1. Sr3Ga3SbSi2O14 [P321], neutral Sb vacancy, Sb-rich: DFT (r2SCAN) defect formation energy without geometry optimisation 14.31 eV, Δμ_tot 1 Bohr magnetons
2. AlCTi3 [Pm-3m], neutral titanium-site vacancy, Ti-rich: DFT (r2SCAN) defect formation energy without geometry optimisation 3.22 eV, Δμ_tot 0.0 Bohr magnetons
3. fergusonite LuNbO4 [C2/c], neutral Nb vacancy, Nb-rich: DFT (r2SCAN) (remark: ends as O on Nb's site beside a vacancy of O) defect formation energy without geometry optimisation 18.30 eV, Δμ_tot 1 Bohr magnetons
4. Gd11O24Y5 [C2], neutral yttrium-site vacancy, site 2b at 0 0.93 0.5, Y-rich: DFT (r2SCAN) defect formation energy without geometry optimisation 15.54 eV, Δμ_tot -1 Bohr magnetons
5. bytízite (Cu3SbSe3), neutral copper-site vacancy, site 4c at 0.21 0.25 0.05, Cu-rich: DFT (r2SCAN) defect formation energy without geometry optimisation -0.14 eV
6. Co7Fe [Fmmm], neutral iron-site vacancy, Fe-rich: DFT (r2SCAN) defect formation energy without geometry optimisation 2.04 eV, Δμ_tot -2.2 Bohr magnetons
7. O6RuSr4 [R-3c], neutral strontium-site vacancy, site 6a at 0 0 0.25, Sr-rich: DFT (r2SCAN) defect formation energy without geometry optimisation 5.17 eV, Δμ_tot 0.0 Bohr magnetons
8. Ga7InO12 [P-1], neutral oxygen-site vacancy, site 2i at 0.13 0.87 0.13, O-rich: DFT (r2SCAN) defect formation energy without geometry optimisation 5.04 eV, Δμ_tot 0.0 Bohr magnetons
9. AsCuSe [Pbcn], neutral arsenic-site vacancy, site 8d at 0.02 0.35 0.85, As-rich: DFT (r2SCAN) (remark: ends as Cu on As's site beside a vacancy of Cu) defect formation energy without geometry optimisation 1.46 eV
10. Mg3O4Zn [Cm], neutral zinc-site vacancy, Zn-rich: DFT (r2SCAN) defect formation energy without geometry optimisation 7.27 eV, Δμ_tot 2 Bohr magnetons
11. AgHg2InTe4 [I-42m], neutral indium-site vacancy, In-rich: r²SCAN+rVV10 defect formation energy without geometry optimisation 3.36 eV
12. CdSe2Zn [R3m], neutral selenium-site vacancy, site 3a at 0 0 0.62, Se-rich: r²SCAN+rVV10 defect formation energy without geometry optimisation 3.83 eV, Δμ_tot 0.0 Bohr magnetons